Computed values

compound & space group & case & method & remark & result \\
\hline
BaPt2Al2 intermetallic & #129 & - & r²SCAN & - & lattice constant a 4.477 Å; lattice constant c 10.50 Å; density 9.178 g/cm³; mean distance to the nearest neighbour 2.733 Å; shortest distance between two atoms 2.534 Å \\
Ba6Bi3O2 & I4/mmm & neutral O interstitial, 33-atom cell & BEEF-vdW & - & density of states within about 0.4 eV of the Fermi level 0.658 states/eV per atom \\
Li3LuBr6 & C2 & neutral Br vacancy (site 2 of 3), 30-atom cell & mBEEF & - & net spin moment of the cell 1 μB; largest spin moment on one atom 0.205 μB \\
L21 GdPd2In & - & Hf(Gd) center, site fraction 1/8 & r²SCAN & - & density of states within about 0.4 eV of the Fermi level 0.535 states/eV per atom; spin polarisation near the Fermi level 1.45 %; net spin moment of the cell 50.96 μB; largest spin moment on one atom 7.115 μB \\
Sr2Sb2Te & I4/mmm & (101) surface, 12.5 Å film & HSE & - & calculated band gap 0.32 eV \\
naquite (iron monosilicide) & - & W(Fe) center, site fraction 1/16 & GGA-PBEsol & - & substitution energy 1.68 eV \\
OsGa2 intermetallic & #70 & (0 0 1) slab, thickness t = 6.5 Å & WC & - & work function 4.67 eV \\
Co7Ga3 & C2/m & (100) surface, 11.3 Å film & GGA-PBEsol & doubtful: the cells may differ in a second way, such as a distortion that only some of them made, so their differences needn't come from the stated change & net magnetic moment 0.83 μB per atom \\